Calculated properties

TS2 for the aqueous H2O2 oxidation of the Ga-P bond in the Ga(OH)2(H2O)-PH2 cluster model of GaP, 6 further explicit waters, etchant at 1 mol/L, multistep oxidation; at this point: H transfer | B3LYP-D4/C-PCM | Ga–P(leaving group) distance 2.362 Å | modulus of the imaginary frequency ωi 1090 1/cm